the aqueous oxidation of the Si-Ge bond of SiH(GeH3)(SiH3)-GeH3 (a cluster model of SiGe) by HO2⁻ (3 further explicit waters, etchant at 1 mol/L, multistep oxidation) was studied in r2SCAN-D4/SMD//B3LYP-D4 (remark: this method missed its lab check; the change with temperature is unreliable; ωB97M-V's barriers for Ge and SiGe are far above those from measured etch rates), where its log10 of the Eyring rate per bond in s⁻¹ (80 °C, 1 mol/L of etchant) equals 6.0.

gaseous MoF3Cl2⁻ (triplet, anion of: dichlorotrifluoromolybdenum) was studied in ωB97X-D3(BJ), where its Hirshfeld charge on the Mo atom equals 0.66 e, its least positive Hirshfeld charge on one F atom equals -0.39 e, its most positive Hirshfeld charge on one F atom equals -0.28 e, its least positive Hirshfeld charge on one Cl atom equals -0.43 e, its most positive Hirshfeld charge on one Cl atom equals -0.28 e and its Hirshfeld spin population on the Mo atom equals 1.64.

the elementary step Ir(CF3C(O)CC(CF3)O)(CO)2* → Ir(CO)2* + CF3C(O)CC(CF3)O* over the Ir(111) slab was studied in optB88-vdW//rev-vdW-DF2 (remark: the same calculation in rev-vdW-DF2 missed its lab check; the barrier may be far too high, as the path may not begin at the reactant's lowest pose), where its activation barrier from the adsorbed reactant equals 0.45 eV.

β-Ga2O3 (C2/m) with Nb on 4.17% of the Ga sites (1.6×10²¹ cm⁻³) (periodic array of neutral dopants, site beside 6 O, at the undoped r2SCAN lattice, site symmetry m, no spin-orbit coupling) was studied in TASK on r2SCAN geometries (remark: not checked against measurements; dopant states pin the Fermi level, so the carrier count is an estimate), where its calculated mean energy of the majority-spin impurity band in the gap (above the valence band edge) equals 3.93 eV, its calculated bottom of the majority-spin impurity band in the gap (above the valence band edge) equals 3.87 eV, its calculated top of the majority-spin impurity band in the gap (above the valence band edge) equals 3.96 eV, its filling of the majority-spin impurity band in the gap equals 100 %, its share on Nb of the majority-spin impurity band in the gap equals 82 % and its share on Nb's neighbors of the majority-spin impurity band in the gap equals 8 %.

Within rev-vdW-DF2, Cl* + SiH4* → HCl* + SiH3* on Si-terminated TaSi2(10-12) (remark: not checked against measurements) is found to have a reaction energy (each species adsorbed separately) of 1.03 eV.

Within r2SCAN+rVV10, the reaction O-H* + AlCl3 → O-AlCl2* + HCl (first ligand exchange) on amorphous SiO2 surface with an OH density of 4.1 nm⁻² (periodic surface cell, 1.45 nm²) (remark: one patch of a glass that a learned potential made) is found to have a zero-point correction to the activation barrier (from the adsorbed state) of -0.14 eV, a zero-point correction to the transition-state energy (relative to the separated reactants) of -0.11 eV, a zero-point correction to the adsorption energy before reaction of 0.02 eV and a zero-point correction to the reaction energy (from the separated reactants to the separated products) of -0.11 eV.

the reactant complex of the gas-phase oxidative addition Ru(dmbd)(CO)2 + CH3CH2I → Ru(C2H5)(dmbd)I(CO)2 (singlet; dmbd: 2,3-dimethylbutadiene) was studied in ωB97X-D3(BJ), where its entropy at 298 K and 1 bar relative to the separated reactants equals -186.5 J/(mol K) and its total Hirshfeld charge on the first reactant's atoms equals -0.20 e.

Ti(HCl)(NH) adsorbed on the N/Ti-terminated TiN(100) surface was studied in rev-vdW-DF2, where its N-H bond length within the adsorbate equals 1.02 Å.

Within HSE06 (partly with r2SCAN force constants) + T-matrix and Boltzmann transport, an aluminum dopant on a carbon site in 4H-SiC (polytype 4H, C h-site, defect charge +1, spin 2S = 2, no carrier-phonon scattering, N_def = 1×10²⁰ cm⁻³) (remark: the same calculation in r2SCAN missed its lab check on dopants that give free carriers; the defect's scattering is probably a little low; leaves out scattering by the defect's spin or reorientation; from a small supercell, whose images affect the defect strongly) is found to have a mean phonon-defect scattering rate from the force-constant change alone (2 THz) of 0.77 ns⁻¹, a mean phonon-defect scattering rate from the force-constant change alone (3 THz) of 4.5 ns⁻¹, a mean phonon-defect scattering rate from the force-constant change alone (4 THz) of 20 ns⁻¹, a mean phonon-defect scattering rate from the force-constant change alone (6 THz) of 280 ns⁻¹, a mean phonon-defect scattering rate from the force-constant change alone (8 THz) of 230 ns⁻¹ and a mean phonon-defect scattering rate from the force-constant change alone (12 THz) of 130 ns⁻¹.

Within r2SCAN-D4/SMD//B3LYP-D4, Hf-O bond breaking by F⁻(aq) in HfO2 modeled as a Hf(OH)3-OHf(OH)3 cluster (3 additional explicit H₂O, etchant at 1 mol L⁻¹, path starting with binding of the new group at the metal center) (remark: this method missed its lab check; the metal has fewer neighbors than in many solids, so may react far more easily than its film; the metal may hold too few waters; ωB97M-V's barriers on metals are below measured ones; forms with a further bridge, which can be much lower, were left out) is found to have a Gibbs energy barrier at 25 °C (largest rise from the reactants or any minimum reached first) of 45.6 kJ/mol and a log10 of the Eyring rate per bond in s⁻¹ (25 °C, 1 mol/L of etchant) of 4.8.

O atom elimination from VO(NH2)3 upon gas-phase electron capture to leave the V(NH2)3⁻ anion was studied in PBE0-D3(BJ)//ωB97X-D3(BJ) (remark: not checked against measurements), where its thermochemical threshold energy at 0 K equals 5.55 eV.

Within r2SCAN ΔSCF on r2SCAN+rVV10 geometries, a C atom (bonded to 4 C) of intact adsorbed tBuCOOH on bare Mo(110) surface (at a coverage of 0.89/nm²) (remark: its lab check passed, but had no case like this) is found to have a core-level C 1s binding energy (from the Fermi level, calibrated to one measured line) of 285.40 eV.

A phosphorus dopant on a sulfur site in 2H-MoS2 was studied in DFT-HSE06 (remark: may be too deep; not checked against measurements), where its transition level above valence band (0/-1) equals 0.13 eV and its transition level below conduction band (0/-1) equals 1.32 eV.

Within r2SCAN+rVV10//rev-vdW-DF2, SiClOC(CH3)(CHC(CH3)(O))/PtSi(011) (Si-terminated, cell axes b < a < c) (remark: the same calculation in rev-vdW-DF2 missed its lab check) is found to have a formation energy (against CH4(g), H2O(g), SiH4(g), HCl(g) and H2(g)) of 1.63 eV.

An inhibitor layer of (dimethylamino)trimethylsilane (bound by SiMe3(NMe2) + H* → SiC3H9* + C2H7N) on amorphous HfO2 with 6.7 OH per nm² (1.19 nm² cell) was studied in optB88-vdW//r2SCAN+rVV10 (remark: r2SCAN+rVV10 missed its lab check on layers' densities and losses; one patch of a glass that a learned potential made; sensitive to the site), where its saturation coverage (until sites run out or further molecules gain over 0.5 eV less than the first) equals 3.3 molecules per nm².

Within DFT-r2SCAN, an O atom (bonded to 3 Ga; 1.57 Å from the defect) at interstitial H (charge +1; as a hydroxyl; nearest metals Ga at 2.4 Å, Ga at 2.5 Å, Ga at 2.6 Å, Ga at 2.6 Å and Ga at 2.7 Å) in amorphous Ga2O3 (remark: not checked against measurements; a learned potential made the glass; without the cell's charged background, about 0.2 eV higher per unit of positive charge; with the core hole its sign may differ) is found to have an initial-state O 1s binding-energy shift (relative to its element's mean in the defect-free film) of 0.30 eV and an initial-state O 1s binding-energy shift (relative to the same atom without the defect) of 0.46 eV.

Within rev-vdW-DF2, the NO-covered Si-terminated (10-11) surface of hexagonal MoSi2 (cell cross-section 1.07 nm^2) (remark: not checked against measurements; the surface itself rearranges; at best metastable in rev-vdW-DF2; a structure isn't fully relaxed) is found to have a mean adsorption energy per adsorbate (negative if bound) (10.3 per nm²) of -1.71 eV.

The etch step (*Ge)(*GeH)2GeH + HF(g) → (*Ge)(*GeH)GeHF + *GeH2 (HF breaking the Ge-Ge chain bond) on Ge(110), with one H on each top Ge atom (1.36 nm² cell) was studied in rev-vdW-DF2//r2SCAN+rVV10 (remark: not checked against measurements), where its adsorption energy before reaction (negative if bound) equals -0.15 eV and its reaction energy (from the separated reactants to the product) equals 0.60 eV.

the dissociative attachment process e + CF2BrI → F⁻ + CFBrI in the gas phase was studied in CCSD(T)//ωB97X-D3(BJ) (remark: not checked against measurements), where its thermochemical threshold energy at 0 K equals 1.41 eV.

Within rev-vdW-DF2, an adlayer of PF3 on Rh(111) (1.01 nm² cell) is found to have a work function (4.0 per nm²) of 5.62 eV, a mean Bader charge per adsorbate (4.0 per nm²) of 0.10 e, a work function (5.0 per nm²) of 5.68 eV, a mean Bader charge per adsorbate (5.0 per nm²) of 0.08 e, a work function (6.0 per nm²) of 5.71 eV and a mean Bader charge per adsorbate (6.0 per nm²) of 0.08 e.

gaseous IrFCl2 (name: dichlorofluoroiridium) was studied in ωB97M-V without VV10//ωB97X-D3(BJ), where its dipole moment equals 1.50 D.

Within RPBE on rescaled r2SCAN geometries, F at a vacancy trap on the Al sublattice of Al3Sc (Pm-3m) (F uptake from HF with H2 evolution, at a site bordered by 1 Al and 2 Sc, counting the cost of creating the vacancy by moving one Al to its elemental phase) (remark: not checked against measurements) is found to have a solution energy (without zero-point energy) of 1.28 eV and a solution energy (with zero-point energy from r2SCAN) of 1.22 eV.

Within transition-state theory on rev-vdW-DF2//r2SCAN+rVV10 (no better than guessing on published processes), the initial uptake of MoOCl4 with no inhibitor on clean copper (100) versus OH-terminated amorphous SiO2 (4.1 OH/nm²) (precursor gas at 10 Pa) (remark: this method missed its lab check on sticking probabilities; first steps on ideal surfaces, not a film's selectivity; one patch of a glass that a learned potential made; the slab has a lower form; this approach missed its lab check on selectivity; uptake on Cu(100) may be too high) is found to have a log10 of the uptake rate on Cu(100) over that on SiO2 (250 °C) of 2.3, a log10 of the uptake rate on Cu(100) over that on SiO2 (400 °C) of 2.9 and a log10 of the uptake rate on Cu(100) over that on SiO2 (550 °C) of 2.9.

Within DFT-HSE06, ZrOs2 (P63/mmc) (r2SCAN structure) is found to have a mean Fermi velocity of 3.27 ×10⁵ m/s.